Computed values

YCu4Ag [F-43m] | PET-OMat-S (machine-learned potential) | Hill shear modulus 30.40 GPa | E_Hill 82.68 GPa | elastic constant C11 137.2 GPa | elastic constant C12 79.18 GPa | elastic constant C44 31.38 GPa | ν_VRH 0.360
Ga3BP4 [Pmm2] | GFN1-xTB (tight binding) | Hill shear modulus 44.11 GPa | E_Hill 112.0 GPa | ν_VRH 0.269 | Vickers hardness predicted by an empirical model 6.661 GPa | vL (polycrystal) 6.211 km s⁻¹ | vt (polycrystal) 3.491 km s⁻¹
Al₈Nb₃Y [R3m] | MACE-MPA-0 (machine-learned potential) | Hill shear modulus 83.46 GPa | E_Hill 210.7 GPa | elastic constant C11 261.9 GPa | elastic constant C12 96.61 GPa | elastic constant C13 88.73 GPa | elastic constant C33 257.3 GPa
Mn₂V [I4/mmm] | PET-OMat-S (machine-learned potential) | Hill shear modulus 99.47 GPa | E_Hill 254.4 GPa | elastic constant C11 336.2 GPa | elastic constant C12 123.2 GPa | elastic constant C13 114.7 GPa | elastic constant C33 346.3 GPa
Li₂SSe₂Si [Cc] | SevenNet-l3i5 (machine-learned potential) | Hill shear modulus 12.79 GPa | E_Hill 33.26 GPa | frequency of the highest optical mode at Γ in the computed cell 519.5 1/cm | ΔH_mix relative to Li₂SiSe₃ (Cc) and Li₂SiS₃ (Cc) 0.446 meV per atom | ν_VRH 0.300 | vL (polycrystal) 3.956 km s⁻¹
S₄VY [I4₁/amd] | PET-OMAD-S (machine-learned potential) | Hill shear modulus 17.53 GPa | E_Hill 47.74 GPa | elastic constant C11 100.7 GPa | elastic constant C12 21.82 GPa | elastic constant C13 39.76 GPa | elastic constant C33 119.6 GPa
Zr3NbCN3 [Amm2] | PET-MAD-S 1.6 (machine-learned potential) | Hill shear modulus 142.4 GPa | E_Hill 351.7 GPa | ν_VRH 0.234 | vL (polycrystal) 7.524 km s⁻¹ | vt (polycrystal) 4.432 km s⁻¹ | Debye temperature from elastic constants 638.0 K
B₂BaGeO₆ [R-3] | PET-OMat-S (machine-learned potential) | Hill shear modulus 46.36 GPa | E_Hill 122.0 GPa | elastic constant C11 252.3 GPa | elastic constant C12 76.11 GPa | elastic constant C13 68.86 GPa | elastic constant C33 122.7 GPa
CuGa₂Pd₂Sc [P-3m1] | PET-OMat-S (machine-learned potential) | Hill shear modulus 22.50 GPa | E_Hill 63.27 GPa | elastic constant C11 197.9 GPa | elastic constant C12 115.4 GPa | elastic constant C13 76.30 GPa | elastic constant C33 125.4 GPa
Ba2CuO2F [R-3m] | LDA+U | Hill shear modulus 13.13 GPa | E_Hill 36.57 GPa | elastic constant C11 99.06 GPa | elastic constant C12 63.94 GPa | elastic constant C13 51.19 GPa | elastic constant C33 48.94 GPa
GeLi₂S₂Se₂Sr [C2] | PET-OMat-S (machine-learned potential) | Hill shear modulus 18.51 GPa | E_Hill 47.42 GPa | ν_VRH 0.281 | vL (polycrystal) 4.133 km s⁻¹ | vt (polycrystal) 2.282 km s⁻¹ | Debye temperature from elastic constants 265.7 K
ordered CsK₀.₇₅Rb₀.₂₅Te [P-43m] | MACE-MPA-0 (machine-learned potential) | Hill shear modulus 3.22 GPa | E_Hill 8.87 GPa | frequency of the highest optical mode at Γ in the computed cell 83.64 1/cm | ΔH_mix relative to CsRbTe (F-43m) and CsKTe (F-43m) 0.068 meV per atom | ν_VRH 0.377 | vL (polycrystal) 2.254 km s⁻¹
GaGeScZn [Pmmm] | MACE-MPA-0 (machine-learned potential) | Hill shear modulus 43.49 GPa | E_Hill 110.9 GPa | ν_VRH 0.276 | vL (polycrystal) 4.778 km s⁻¹ | vt (polycrystal) 2.660 km s⁻¹ | Debye temperature from elastic constants 342.5 K
Be₂OTe [Cm] | PET-OMAD-S (machine-learned potential) | Hill shear modulus 29.24 GPa | E_Hill 74.14 GPa | frequency of the highest optical mode at Γ in the computed cell 1005 1/cm | ν_VRH 0.268 | vL (polycrystal) 4.720 km s⁻¹ | vt (polycrystal) 2.658 km s⁻¹
Ba3SnTe4 [Pm-3m] | PET-OMAD-S (machine-learned potential) | Hill shear modulus 16.43 GPa | E_Hill 42.51 GPa | frequency of the highest optical mode at Γ in the computed cell 118.7 1/cm | ν_VRH 0.293 | vL (polycrystal) 3.203 km s⁻¹ | vt (polycrystal) 1.733 km s⁻¹
MgS₂ [Pa-3] | GGA-PBEsol | Hill shear modulus 38.21 GPa | E_Hill 95.99 GPa | elastic constant C11 122.1 GPa | elastic constant C12 37.32 GPa | elastic constant C44 35.67 GPa
Ti2MoPd [P4/mmm] | PET-MAD-S 1.6 (machine-learned potential) | Hill shear modulus 54.58 GPa | E_Hill 146.8 GPa | elastic constant C11 227.9 GPa | elastic constant C12 134.2 GPa | elastic constant C13 108.0 GPa | elastic constant C33 258.8 GPa
PbS₃SeSn₃ [Cm] | GGA-PBEsol | Hill shear modulus 31.13 GPa | E_Hill 78.49 GPa | frequency of the highest optical mode at Γ in the computed cell 211.4 1/cm | ν_VRH 0.261 | vL (polycrystal) 3.943 km s⁻¹ | vt (polycrystal) 2.244 km s⁻¹
Zn5S3TeSe [P1] | MACE-MPA-0 (machine-learned potential) | Hill shear modulus 27.99 GPa | E_Hill 72.51 GPa | frequency of the highest optical mode at Γ in the computed cell 284.8 1/cm | ΔH_mix relative to Zn₅S₃Se₂ (C2) and Zn₅S₃Te₂ (C2) 6.509 meV per atom | ν_VRH 0.295 | vL (polycrystal) 4.559 km s⁻¹
AgAlS₃SnTe [P1] | MACE-MPA-0+D3(BJ) (machine-learned potential) | Hill shear modulus 12.26 GPa | E_Hill 32.80 GPa | frequency of the highest optical mode at Γ in the computed cell 415.4 1/cm | ΔH_mix relative to AgAlSnTe₄ (I-4) and AgAlSnS₄ (I-4) 19.81 meV per atom | ν_VRH 0.338 | vL (polycrystal) 3.361 km s⁻¹
In4BSb5 [Imm2] | PET-OMAD-S (machine-learned potential) | Hill shear modulus 21.40 GPa | E_Hill 55.77 GPa | ν_VRH 0.303 | Vickers hardness predicted by an empirical model 3.231 GPa | vL (polycrystal) 3.590 km s⁻¹ | vt (polycrystal) 1.908 km s⁻¹
NaRhSSe [R3m] | PET-OMAD-S (machine-learned potential) | Hill shear modulus 29.12 GPa | E_Hill 72.53 GPa | elastic constant C11 105.8 GPa | elastic constant C12 32.76 GPa | elastic constant C13 6.42 GPa | elastic constant C33 124.3 GPa
Ba₂Bi₂O₂Te₃ [C2/m] | MACE-MPA-0 (machine-learned potential) | Hill shear modulus 17.82 GPa | E_Hill 44.13 GPa | ν_VRH 0.238 | vL (polycrystal) 2.826 km s⁻¹ | vt (polycrystal) 1.656 km s⁻¹ | Debye temperature from elastic constants 173.2 K
Mg3InSc4Ni2 [Amm2] | MACE-MPA-0 (machine-learned potential) | Hill shear modulus 30.85 GPa | E_Hill 78.51 GPa | frequency of the highest optical mode at Γ in the computed cell 236.5 1/cm | ν_VRH 0.272 | vL (polycrystal) 4.973 km s⁻¹ | vt (polycrystal) 2.781 km s⁻¹
BiIn₂SbTe₄ [P2/m] | DFT-LDA | Hill shear modulus 27.14 GPa | E_Hill 67.30 GPa | ν_VRH 0.240 | vL (polycrystal) 3.322 km s⁻¹ | vt (polycrystal) 1.943 km s⁻¹ | Debye temperature from elastic constants 204.4 K
AlC₂Hf₄Si [P-6m2] | MACE-MPA-0 (machine-learned potential) | Hill shear modulus 95.98 GPa | E_Hill 237.3 GPa | elastic constant C11 266.2 GPa | elastic constant C12 89.32 GPa | elastic constant C13 92.87 GPa | elastic constant C33 267.2 GPa
K₂PtSSe [C2/c] | PET-OMat-S (machine-learned potential) | Hill shear modulus 13.89 GPa | E_Hill 36.10 GPa | frequency of the highest optical mode at Γ in the computed cell 297.8 1/cm | ΔH_mix relative to K₂PtSe₂ (Immm) and K₂PtS₂ (Immm) 6.626 meV per atom | ν_VRH 0.300 | vL (polycrystal) 3.186 km s⁻¹
AgAlLiSc [F-43m] | DFT-LDA | Hill shear modulus 58.27 GPa | E_Hill 143.9 GPa | elastic constant C11 133.5 GPa | elastic constant C12 68.78 GPa | elastic constant C44 86.36 GPa | ν_VRH 0.235
V3Mo3Ge2Si [P-62m] | SevenNet-0 (machine-learned potential) | Hill shear modulus 35.86 GPa | E_Hill 101.3 GPa | elastic constant C11 269.3 GPa | elastic constant C12 214.0 GPa | elastic constant C13 168.8 GPa | elastic constant C33 189.5 GPa
Ti2RhPtPb2 [P-6m2] | PET-OMat-S (machine-learned potential) | Hill shear modulus 27.53 GPa | E_Hill 76.71 GPa | elastic constant C11 187.9 GPa | elastic constant C12 140.3 GPa | elastic constant C13 63.80 GPa | elastic constant C33 181.5 GPa
ordered In₀.₈Al₀.₂Sb [I-4] | PET-MAD-S 1.6 (machine-learned potential) | Hill shear modulus 21.44 GPa | E_Hill 55.39 GPa | elastic constant C11 68.09 GPa | elastic constant C12 29.92 GPa | elastic constant C13 35.06 GPa | elastic constant C33 62.48 GPa
Al₉Cu₂Sr [P6/mmm] | MACE-MPA-0 (machine-learned potential) | Hill shear modulus 28.57 GPa | E_Hill 75.09 GPa | elastic constant C11 109.3 GPa | elastic constant C12 62.39 GPa | elastic constant C13 41.20 GPa | elastic constant C33 101.5 GPa